Calculated properties

Formula & Space group & Theory & Specific heat capacity at constant volume cV (T = 298 K) [kJ/(kg K)] \\
\hline
chalcopyrite ZnSiAs2 & I-42d & DFT (r2SCAN) & 0.368 \\
Mg2TeSe & R3m & r2SCAN+rVV10 & 0.363 \\
AuKO2 & Pmmm & DFT (r2SCAN) & 0.305 \\
Li8SiO6 & P63cm & DFT (r2SCAN) & 1.40 \\
HgZn3S4 & P-43m & DFT (r2SCAN) & 0.347 \\
Ni6O7 & P-1 & r2SCAN+U & 0.546 \\
PdNi2F6 & P-31m & r2SCAN+U & 0.563 \\
Rb2Ge2S5 & C2/c & r2SCAN+rVV10 & 0.428 \\
TiFeF6 & P-1 & r2SCAN+U & 0.759 \\
Al2SrSb2O7 & R32 & DFT (r2SCAN) & 0.443 \\
K3PO4 & Pnma & DFT (r2SCAN) & 0.719 \\
MnP2O8 & C2/c & r2SCAN+U & 0.696 \\
MgCaBaAs2 & Cmc2_1 & r2SCAN+rVV10 & 0.336 \\
Zn2K2Si8O19 & C2 & DFT (r2SCAN) & 0.680 \\
CaZn2F6 & P-31m & DFT (r2SCAN) & 0.685 \\
ScAgSe2 & P-3m1 & DFT (r2SCAN) & 0.308 \\
Na3AsS3 & P2_13 & DFT (r2SCAN) & 0.679 \\
PNF2 & Cmc2_1 & r2SCAN+rVV10 & 0.766 \\
BaSbF5 & Pbcm & DFT (r2SCAN) & 0.438 \\
V2TaTiO6 & P1 & r2SCAN+U & 0.447 \\
VLi2F6 & P4_2/mnm & r2SCAN+U & 1.01 \\
Y2Te3 & C2/m & r2SCAN+rVV10 & 0.216 \\
AuBaO2 & C2/m & DFT (r2SCAN) & 0.234 \\
double perovskite PtMgLa2O6 & - & DFT (r2SCAN) & 0.334 \\
Nd2TeS2 & P-3m1 & r2SCAN+rVV10 & 0.245 \\
Ca2H3Br & P-3m1 & DFT (r2SCAN) & 0.577 \\
Ca2SF2 & P-3m1 & DFT (r2SCAN) & 0.745 \\
In3AsSe3 & Pmn2_1 & r2SCAN+rVV10 & 0.254 \\
AlCs3O3 & P2_1/c & DFT (r2SCAN) & 0.311 \\
YTlSe2 & R-3m & r2SCAN+rVV10 & 0.215 \\
NiCrO4·H2O & C2/c & r2SCAN+U & 0.712 \\
PtS2O8 & C2/m & r2SCAN+rVV10 & 0.442 \\